We ran r2SCAN+rVV10 on polar Pca2₁ Hf0.5Zr0.5O2 containing Zn on 3.12% of cation sites together with compensating O-site vacancies on 1.56% of O sites (fully relaxed at zero stress, one Zr16Hf15ZnO63 special quasirandom structure, uniform switching path that exchanges the polar and spacer layers) (remark: this method missed its lab check; another path to the same state is lower; real films switch at far lower fields) and found that its Ec (intrinsic, max. path slope, forward) is 17.3 MV/cm and its intrinsic coercive field from max. dE/dP along the path, backward switching is 14.7 MV/cm.
When Hf0.5Zr0.5O2:(La,F) in the polar Pca2₁ phase, 12.5% cation-site La and 6.25% anion-site F (σ = 0, Hf14Zr14La4O60F4 SQS (one configuration), homogeneous P reversal through Pbcm, O anions traversing the metal planes) is calculated with r2SCAN+rVV10 (remark: this method missed its lab check; real films switch at far lower fields), the Ec (intrinsic, max. path slope, forward) is 15.5 MV/cm and the intrinsic coercive field from max. dE/dP along the path, backward switching is 14.2 MV/cm.
We ran LDA on polar Pca2₁ ZrO2 containing Sc on 6.25% of cation sites together with compensating O-site vacancies on 1.56% of O sites ((111) film, -3% biaxial strain, Zr30Sc2O63 SQS cell, homogeneous polarization switching with polar and spacer layers interchanged) (remark: the same calculation in r2SCAN+rVV10 missed its lab check; real films switch at far lower fields) and found that its Ec (intrinsic, max. path slope, forward) is 14.1 MV/cm and its intrinsic coercive field from max. dE/dP along the path, backward switching is 11.1 MV/cm.
We ran r2SCAN+rVV10 on Ce-doped polar orthorhombic HfO2 (Pca2₁) with Ce on 6.25% of cation sites (biaxially strained (+2%) (111) film, single Hf30Ce2O64 SQS, coherent polarization reversal through the tetragonal structure) (remark: this method missed its lab check; real films switch at far lower fields) and found that its Ec (intrinsic, max. path slope, forward) is 13.5 MV/cm and its intrinsic coercive field from max. dE/dP along the path, backward switching is 13.0 MV/cm.
We ran r2SCAN+rVV10 on Pca2₁ ZrO2 with an uncompensated oxygen-vacancy concentration of 3.12% of the O sublattice (free of stress, Zr32O62 per cell, coherent 180° polarization switching through the tetragonal (t) phase) (remark: this method missed its lab check; real films switch at far lower fields) and found that its Ec (intrinsic, max. path slope, forward) is 11.2 MV/cm and its intrinsic coercive field from max. dE/dP along the path, backward switching is 11.3 MV/cm.
We ran r2SCAN+rVV10 on polar orthorhombic (Pca21) Hf0.5Zr0.5O2 ((111) film at +1% biaxial strain, one quasi-random Hf16Zr16O64 cell, uniform polarization reversal with oxygen crossing the cation planes, through Pbcm) (remark: this method missed its lab check; real films switch at far lower fields) and found that its Ec (intrinsic, max. path slope, forward) is 15.9 MV/cm and its intrinsic coercive field from max. dE/dP along the path, backward switching is 16.1 MV/cm.
We ran r2SCAN+rVV10 on wurtzite GaN with Zn on 8.33% of the cation sites and Zr on 8.33% of the cation sites (stress-free, one quasi-random Ga40Zn4Zr4N48 cell, uniform polarization reversal through the layered hexagonal structure) (remark: this method missed its lab check; real films switch at far lower fields) and found that its Ec (intrinsic, max. path slope, forward) is 31.1 MV/cm and its intrinsic coercive field from max. dE/dP along the path, backward switching is 30.5 MV/cm.
We ran r2SCAN+rVV10 on polar Pca2₁ ZrO2 containing Sr on 3.12% of cation sites together with compensating O-site vacancies on 1.56% of O sites (biaxially strained (-2%) (001) film, single Zr31SrO63 SQS, coherent polarization reversal through the tetragonal structure) (remark: this method missed its lab check; real films switch at far lower fields) and found that its Ec (intrinsic, max. path slope, forward) is 8.9 MV/cm and its intrinsic coercive field from max. dE/dP along the path, backward switching is 5.6 MV/cm.
When Ti-doped polar orthorhombic ZrO2 (Pca2₁) with Ti on 6.25% of cation sites ((111) epitaxial film, biaxial strain of +1%, alloy modelled by one Zr30Ti2O64 SQS, spatially uniform switching by oxygen transit through the metal planes, via Pbcm) is calculated with r²SCAN (remark: the same calculation in r2SCAN+rVV10 missed its lab check; real films switch at far lower fields), the Ec (intrinsic, max. path slope, forward) is 13.4 MV/cm and the intrinsic coercive field from max. dE/dP along the path, backward switching is 14.1 MV/cm.
We ran r²SCAN on wurtzite-type Al0.75Sc0.25N with gadolinium substituted on 12.5% of the cation sites (zero stress, one Al30Sc12Gd6N48 SQS supercell, coherent switching path through the planar layered-hexagonal structure) (remark: the same calculation in r2SCAN+rVV10 missed its lab check; real films switch at far lower fields) and found that its Ec (intrinsic, max. path slope, forward) is 17.5 MV/cm and its intrinsic coercive field from max. dE/dP along the path, backward switching is 18.1 MV/cm.
We ran r²SCAN on wurtzite Zn0.67Mg0.33O doped with Ga (12.5% of cation sites), charge-compensated by cation vacancies (6.25% of cation sites) (zero stress, one Zn23Mg16Ga6O48 SQS supercell, coherent switching path through the planar layered-hexagonal structure) (remark: the same calculation in r2SCAN+rVV10 missed its lab check; real films switch at far lower fields) and found that its Ec (intrinsic, max. path slope, forward) is 8.2 MV/cm and its intrinsic coercive field from max. dE/dP along the path, backward switching is 6.3 MV/cm.
We ran r²SCAN on wurtzite-type AlN with magnesium substituted on 8.33% and titanium on 8.33% of the cation sites (ε = -3% (biaxial), (0001) film, Al40Mg4Ti4N48 SQS supercell, collective wurtzite-to-wurtzite inversion via the layered-hexagonal geometry) (remark: the same calculation in r2SCAN+rVV10 missed its lab check; real films switch at far lower fields) and found that its Ec (intrinsic, max. path slope, forward) is 44.5 MV/cm and its intrinsic coercive field from max. dE/dP along the path, backward switching is 43.4 MV/cm.